Q: What does revTPSS give for YSi3 (space group I4/mmm)?
A: The formation energy is -0.50 eV per atom.

Task: estimate the r²SCAN+D4 result for CdSb4Se7 (space group P-3m1).
Answer: shear modulus 20 GPa and Young's modulus 50 GPa

Task: estimate the r²SCAN+U+rVV10 result for Sr2Mn2O5 (space group Pbam).
Answer: bulk modulus 125 GPa

Task: estimate the DFT-r2SCAN result for Ca4Ru6O19 (space group I23).
Answer: volume 12.9 Å³ per atom

Q: What does r²SCAN+rVV10 give for Li2AuSb (space group F-43m)?
A: The density is 7.96 g/cm³, the cohesive energy is 3.02 eV/atom and the states at Fermi level is 0.048 per eV per atom.

Q: What does DFT-r2SCAN give for GdBrF2 (space group P21/m) (remark: the magnetic order is undecided)?
A: The largest atomic moment is 6.88 μB, the magnetisation is 1.15 T and the lead of parallel spins over the best other order is 0.0 meV per magnetic atom.

Q: What does r²SCAN+rVV10 give for monoclinic potassium hexabromostannate?
A: The theoretical band gap is 2.14 eV.

Q: What does DFT-r2SCAN give for Fe5Zn3 (space group Cmmm)?
A: The formation energy is 0.01 eV per atom.

Q: What does r²SCAN+rVV10 give for xilingolite (Pb3Bi2S6)?
A: The binding energy of a hydrogen-like donor is 0.9 meV, the orbital radius of a hydrogen-like donor is 92.2 Å and the static permittivity that screens a point charge is 86.3.

Q: What does DFT-r2SCAN give for Mg2RuSi2 (space group C2/m)?
A: The density is 4.08 g/cm³, the energy above competing phases is 30 meV/atom, the cohesive energy is 4.18 eV/atom and the states at Fermi level is 0.36 per eV per atom.

Q: What does r²SCAN+rVV10, against HSE06's band edges give for O_Te in CdBe4Te5 (space group I-4m2)?
A: The defect's acceptor level, above the valence-band top is 0.73 eV and the defect's deepest level, from the nearer band edge is 1.08 eV.

Q: What does DFT-r2SCAN give for In2S5 (space group P21/c)?
A: The net magnetic moment is 0.00 μB per atom.

Task: estimate the DFT-r2SCAN result for La2ZnO4 (space group P42/ncm).
Answer: electronic permittivity by r2SCAN 4.70

Task: estimate the DFT-r2SCAN result for the Hf4N3(31-1) surface (space group C2/m).
Answer: surface energy 1.71 J/m²

Q: What does DFT-HSE06 give for Sc2Te5O13 (space group P-1)?
A: The theoretical least direct gap is 4.29 eV.

Q: What does DFT-r2SCAN give for KRh2Ge2 (space group I4/mmm)?
A: The net magnetic moment is 0.00 μB per atom.